Computed values

Formula & Case & Theory & Result \\
\hline
CHC(O)CHCC adsorbed on the Al/Ru termination of RuAl(110) & - & rev-vdW-DF2 & nearest-neighbour C_ads–Ru_surf distance 1.97 angstrom; nearest-neighbour C_ads–Al_surf distance 2.15 angstrom; nearest-neighbour O_ads–Al_surf distance 1.85 angstrom; nearest-neighbour O_ads–Ru_surf distance 2.27 angstrom; longest intra-adsorbate C-C bond length 1.46 angstrom; longest C–H bond in the adsorbed species 1.10 angstrom \\
acetic acid on clean Ru(10-10) & adsorbed as the whole molecule, 1.09 per square nanometre & vdW-DF2 & shortest interfacial C-Ru bond, adsorbate C to substrate Ru 2.19 angstrom \\